When the 91 O atoms in non-crystalline In–Ga–Zn oxide with [In]:[Ga]:[Zn] = 2:1:2 (quenched structure 6, no defects) is calculated with HSE06 on r²SCAN geometries (remark: such values missed their lab check; a learned potential made the glass), the mean absolute C_Q(¹⁷O) (all sites) is 3.52 MHz, the ⟨abs(C_Q)⟩ of ¹⁷O over the 39 sites with 3 metal–O bonds each is 4.73 MHz and the ⟨abs(C_Q)⟩ of ¹⁷O over the 52 sites with 4 metal–O bonds each is 2.62 MHz. We ran HSE06 on r²SCAN geometries on the 96 O atoms in non-crystalline Ga-Zn oxide of metal composition Ga:Zn = 2:1 (quenched structure 5, no defects) (remark: such values missed their lab check; a learned potential made the glass) and found that its mean absolute C_Q(¹⁷O) (all sites) is 4.78 MHz, its ⟨abs(C_Q)⟩ of ¹⁷O over the 76 sites with 3 metal–O bonds each is 5.23 MHz and its ⟨abs(C_Q)⟩ of ¹⁷O over the 20 sites with 4 metal–O bonds each is 3.05 MHz.